Simulation summary

r2SCAN run on Fe7Ge [No. 139] finished: cell volume per atom = 12.1 A^3/atom
r2SCAN run on Y4RuIn3 [No. 123] finished: v_F (rms) = 5.29 10⁵ m/s, Drude plasma frequency for E ∥ a = 3.48 eV, ω_p,b = 3.48 eV, plasma frequency along the c axis = 3.61 eV
phonons alone in r2SCAN, at 300 K run on Th4GeAs3 [No. 65] finished: electron MFP at 300 K from r²SCAN = 8.4 nm
r2SCAN0 run on griceite (LiF) finished: enthalpy of formation = -3.25 eV/atom [experimental value: formation enthalpy -144.7 kcal/mol, or -3.137 eV/atom (298 K)]
Boltzmann equation in r2SCAN+U run on Ca2VO3 [P-3m1] finished: relative contribution of phonon coherences to the lattice thermal conductivity at 300 K (BTE, r2SCAN+U) = 0.95 %, average phonon linewidth-to-frequency ratio at 300 K from the Boltzmann transport equation with r2SCAN+U = 0.84 %
r2SCAN run on Sc5Sn4 [Cmce] finished: magnetization M = 0.00 Bohr magnetons per atom
r2SCAN run on Sc2BiTe [No. 194] finished: shear modulus of elasticity = 38 GPa, modulus of elasticity = 96 GPa
r2SCAN run on SrZrTeO6 [No. 149] finished: calculated density = 4.99 g/cm3, decomposition energy (negative if stable) = 25 meV atom⁻¹, cohesive energy per atom = 5.51 eV/atom